HfTi5O6 [P-6] by PET-OMat-S (machine-learned potential) -> lowest zone-center optical phonon frequency (negative if imaginary) 187.0 cm-1
Sn2CGe [Pmm2], at a pressure of 1.5 GPa by GGA-PBEsol -> DOS within ~0.2 eV of EF 0.297 states/eV per atom, mean carrier speed at the Fermi energy 7.686 10⁵ m/s
ordered W0.25Mo0.75O3 [Pm], +2% [100] uniaxial strain by optB88-vdW -> theoretical bandgap 1.82 eV
Ti3V2CN4 [R3m], at a pressure of 12 GPa by GGA-PBEsol -> theoretical bandgap 0.00 eV
Ti2Pt2SSe7 [P3m1], +5.4% shear strain between [1-100] and [11-20] by PW91 -> DOS within ~0.4 eV of EF 0.301 states/eV per atom
InGaSe3 [R32] by MACE-MPA-0 (machine-learned potential) -> volume 24.3 Å3/atom
CoV2 [Fm-3m] by DFT-LDA -> volume 13.3 Å3/atom
YScInN3 [P3m1] by r²SCAN+D3(BJ) -> E_form -1.40 eV atom⁻¹
cubic BaTiO3 [Pm-3m], -1.6% [110] uniaxial strain by GW (G0W0@PBE) -> theoretical bandgap 2.99 eV; vs lab value: unstrained BaTiO3 (Pm-3m): band gap = 3.41 eV (thermal gap from high-temperature equilibrium conductivity (above 600 C), conductivity minimum vs PO2)
CoNi3Pt8 [Pm-3m] by SevenNet-0 (machine-learned potential) -> GH 21.56 GPa, E_VRH 62.54 GPa, single-crystal elastic constant C11 266.3 GPa, single-crystal elastic constant C12 183.8 GPa, single-crystal elastic constant C44 13.53 GPa, Hill-averaged Poisson ratio 0.451
AgNiPCl [R3m] by GGA-PBEsol -> theoretical bandgap 0.00 eV
ordered Cd0.25Zn0.75O [R3m] by MACE-MPA-0+D3(BJ) (machine-learned potential) -> volume 13.1 Å3/atom
SrAl2NbO6 [I-42m] by LAK -> DOS within ~0.2 eV of EF 0.356 states/eV per atom
SrPbAsI [Pmm2] by PET-OMAD-S+D3(BJ) (machine-learned potential) -> volume 43.1 Å3/atom
chalcopyrite CdGeAs2 [I-42d], +1.5% biaxial strain in the (001) plane, other dimensions held by DFT-LDA -> strain energy per atom 4.831 meV atom⁻¹, direction-averaged in-plane stress σip (positive for tension) 2.050 GPa
Li2BiSbTe4 [Pmma] by r²SCAN -> E_form -0.48 eV atom⁻¹